Simulation summary

Formula; Space group; Case; Functional; Result
K2Sn2W3O12; I213, #199; -; r2SCAN; magnetic moment per atom 0.00 μB/atom
ScVO3; Pnma; -; r²SCAN+U; K0 202 GPa
CsY18Au38; P4/mmm, #123; -; r2SCAN; E_f -0.86 eV/atom
TlSr2Cr2OsO12; C2/c, #15; -; r2SCAN; volume per atom 15.0 Å3/atom
Zn6In5GaAs6Te6; P1; (20-1) surface; r²SCAN+rVV10; surface energy σ 0.65 J/m²
AlTh2GeTe2; Immm, #71; -; r2SCAN; E_f -0.99 eV/atom
In3Te2Se; I4/mmm; (310) surface; r²SCAN+rVV10; electron work function 4.35 eV
Al3CrO6; R3, #146; -; r²SCAN+U; magnetic moment per atom 0.00 μB/atom
tetragonal PdBi2; -; -; r²SCAN+rVV10; E_f -0.17 eV/atom
LiCa9PbCuNi4Si8O32; P1; -; r2SCAN; "maximum atomic magnetic moment μ_max 1.66 μB; volume magnetization μ0M 0.00 T; ferromagnetic stabilization energy relative to the lowest competing magnetic order -1 meV per magnetic atom"
CaCdFeGaO5; P212121, #19; -; r²SCAN+U; volume per atom 12.2 Å3/atom
Li12Hg5CdSi6O24; Pm, #6; -; r2SCAN; K0 89 GPa
stannite Cu2CdSiTe4; I-42m, #121; -; r2SCAN; volume per atom 28.0 Å3/atom
Ba3PbO5(1 1 1) surface; P4/ncc, #130; -; r²SCAN+rVV10; surface energy σ 0.83 J/m²
InSiO3; C2/c; -; r2SCAN; volume per atom 12.7 Å3/atom
Li2Sc6Sb3Se6; P-31m, #162; -; PBEsol; E_f -1.37 eV/atom